When the gas-phase reaction Rh(acac)(C4H6) → Rh(C4H6) + acac (C4H6: butadiene, acac: acetylacetonato) is calculated with PBE0-D3(BJ), the Rh-O distance to the leaving ligand in the reactant is 2.033 Å, the total Wiberg-Mayer bond order to the leaving ligand is 0.71, the Bader charge on the leaving ligand in the reactant is -0.63 e and the electronic dissociation energy to unrelaxed fragments is 507 kJ/mol. When the gas-phase reaction Rh(acac)(cod) → Rh(cod) + acac (acac: acetylacetonato, cod: 1,5-cyclooctadiene) is calculated with PBE0-D3(BJ), the Rh-O distance to the leaving ligand in the reactant is 2.040 Å, the total Wiberg-Mayer bond order to the leaving ligand is 0.68, the Bader charge on the leaving ligand in the reactant is -0.64 e and the electronic dissociation energy to unrelaxed fragments is 493 kJ/mol.